ordered MgTe0.2S0.8 [I4/mmm, no. 139]
functional: DFT-r2SCAN
bulk modulus: 68 GPa

O2Ra5Sb2 [P4/mmm, no. 123]
functional: r2SCAN+rVV10
volume: 36.2 Å³/atom

CoMn6Ru [Cmmm, no. 65], NSP calculation
functional: DFT-r2SCAN
volume: 10.8 Å³/atom

Fe5Li5Ni2O12 [C2, no. 5]
functional: r2SCAN+U
calculated band gap: 1.99 eV

Y2CoSe [Cmcm]
functional: DFT-r2SCAN
magnetic moment: 0.00 μB/atom

CrIn4 [Im-3m, no. 229]
functional: DFT-r2SCAN
volume: 25.2 Å³/atom

BGeNaO4 [I-4, no. 82]
functional: DFT-HSE06
calculated least direct gap: 6.89 eV
calculated band gap with spin-orbit coupling: 6.53 eV

La2N6SrTa2 [I4/mmm, no. 139]
functional: DFT-r2SCAN
shear modulus: 78 GPa
Young's modulus: 199 GPa

N8Ti3Y5 [R-3m, no. 166]
functional: DFT-r2SCAN
shear modulus: 145 GPa
Young's modulus: 352 GPa

Li2SrSnSe4 [I-42m]
functional: DFT-r2SCAN
formation energy: -1.32 eV/atom

Al2O7Sb2Sr [R32, no. 155]
functional: derived from diffusion Monte Carlo on cohesion (with LDA's fixed nodes) and from the RPA on formation and cohesion (on r2SCAN's orbitals)
shortfall of the RPA's cohesive energy: 0.26 eV per atom

Ge3Ni2Sc [I4/mmm, no. 139]
functional: DFT-r2SCAN
shear modulus: 55 GPa
Young's modulus: 145 GPa

MnSiY [Pnma, no. 62]
functional: DFT-r2SCAN
remark: not an altermagnet
spin polarisation of a current along its best direction: 0.00 %
largest altermagnetic splitting: 0.00 eV
mean altermagnetic splitting: 0.000 eV

Ti2MoTl [P4/mmm]
functional: DFT-r2SCAN
volume: 17.6 Å³/atom

ZnBeTe2 [I-42d]
functional: r2SCAN+rVV10
formation energy: -0.49 eV/atom

Sc2Ni3Si4 [Cmce]
functional: the RPA on the bulk modulus (on r2SCAN's orbitals)
bulk modulus by the RPA: 151 GPa

La3Tl [Pm-3m, no. 221]
functional: DFT-r2SCAN
bulk modulus: 36 GPa

AgInTe4Zn2 [I-42m, no. 121]
functional: G₀W₀@r2SCAN (with r2SCAN's spin-orbit coupling added)
calculated excess of the least direct gap over the band gap by G0W0 with spin-orbit coupling: 0.00 eV

CdHf [P4/nmm, no. 129]
functional: optB86b-vdW
density of Hf d states at the Fermi level: 0.89 per eV per Hf atom

Al6Fe6Ti [Immm, no. 71]
functional: DFT-r2SCAN
largest atomic moment: 2.16 μB
magnetisation: 0.80 T
size of the spin polarisation at Fermi level: 16 %
lead of parallel spins over the best other order: 28.1 meV per magnetic atom

Ag2BaS2 [P-3m1, no. 164]
functional: r2SCAN+rVV10
bulk modulus: 59 GPa

Ag3BiTe3 [R-3]
functional: DFT-r2SCAN
bulk modulus: 34 GPa

PtAg8 [I4/mmm]
functional: DFT-r2SCAN
magnetic moment: 0.00 μB/atom

Fe3MnO5 [Cmcm, no. 63]
functional: r2SCAN+U
bulk modulus: 183 GPa